Calculated properties

At the r2SCAN+rVV10 level, t-HfO2:Al (P42/nmc) with 12.5% Al on the cation sublattice and 3.12% charge-compensating V_O on the O sublattice (clamped to the polar phase's (111) plane at +2% biaxial strain, in its own lowest orientation, one quasi-random Hf28Al4O62 cell) (remark: this method missed its lab check; the monoclinic phase is strongly distorted; the tetragonal cell is distorted, and is tetragonal only on average) shows an energy difference ΔE w.r.t. the monoclinic (m) film of -55.7 meV per formula unit. At the HSE06 on r2SCAN+rVV10 geometries level, (Al, Nb):HfO2, antipolar orthorhombic Pbca, Al/(all cations) = 6.25%, Nb/(all cations) = 6.25% (clamped to the polar phase's (001) plane at +2% biaxial strain, in its own lowest orientation, one quasi-random Hf28Al2Nb2O64 cell) (remark: not checked against measurements) shows an energy difference ΔE w.r.t. the monoclinic (m) film of 111.6 meV per formula unit.